First-principles data

Task: estimate the PBE0-D3(BJ)//ωB97X-D3(BJ) result for the gas-phase protolysis Co(tmeda)Cl2 + CH3OH → Co(tmeda)(CH3O)Cl + HCl (tmeda: tetramethylethylenediamine) (remark: the same calculation in ωB97M-V missed its lab check on transition metals' reaction enthalpies).
Answer: reaction enthalpy at 298 K 97.2 kJ/mol

Task: estimate the ωB97M-V//ωB97X-D3(BJ) result for the gas-phase reaction MoOF4 + Si(O)(OSiH3)2 → MoO(OSiF(OSiH3)2)F3 (second reactant: a molecular model of a silanone, which is an Si=O; surface modeled: silica) (remark: not checked against measurements; the new group bends back onto the metal, which a surface may not allow).
Answer: reaction enthalpy at 298 K -342.1 kJ/mol, Gibbs energy of reaction at 100 °C and 1 bar -270.7 kJ/mol, Gibbs energy of reaction at 200 °C and 1 bar -251.7 kJ/mol, Gibbs energy of reaction at 300 °C and 1 bar -233.0 kJ/mol and Gibbs energy of reaction at 400 °C and 1 bar -214.4 kJ/mol

Task: estimate the RPBE//PBE0-D3(BJ) result for the gas-phase reaction CH3CH(CH3)CH2CH(CH3)CH3 → CH3CH(CH2)CH3 + CH3CHCH3.
Answer: reaction enthalpy at 298 K 292.3 kJ/mol

Task: estimate the PBE0-D3(BJ) result for the gas-phase reaction TeH(NEtMe) → TeH(NHMe) + C2H4 (remark: not checked against measurements).
Answer: reaction enthalpy at 298 K 94.5 kJ/mol and reaction entropy at 298 K and 1 bar 162 J/(mol K)